Simulation summary

pristine (110) surface of rutile TiO2, ordered monolayer of the phosphonic acid C4H11O3P (R-PO(OH)2 → RPO3H* + H*, R = butyl, H* on a surface anion), molecular coverage 5.23 nm⁻², 2 per periodic cell by BEEF-vdW on rev-vdW-DF2 geometries (remark: not checked against measurements; sensitive to the slab's thickness; not every molecule is bonded to the surface; protons moved, so the layer isn't quite the equation's product) => reaction energy per molecule (from the uncoated surface and the gas, negative if favourable) -1.47 eV
ordered Hf0.5Zr0.5O2 (Pc, monoclinic), tungsten–vacancy defect pair (W_Hf–Va_O), polar orthorhombic phase, Hf and Zr in alternate (001) planes, charge +3, spin 1/2, on the O site with 2 Hf and 2 Zr at a mean 2.19 Å, about C1 symmetry, nucleus: O with 1 W at 1.95 Å, 2 Zr at 2.12 to 2.32 Å and 1 Hf at 2.64 Å, 1.95 Å from the atom with the most spin by HSE06 => principal ¹⁷O hyperfine value (smallest in size) 8.14 MHz, principal ¹⁷O hyperfine value (middle in size) 8.62 MHz, principal ¹⁷O hyperfine value (largest in size) -14.8 MHz, core-polarization part of the isotropic ¹⁷O hyperfine coupling 3.69 MHz